At the r2SCAN+rVV10 level, K₂EuMgSb₂ (Pmc2₁) shows a cell volume per atom of 32.5 Å³/atom.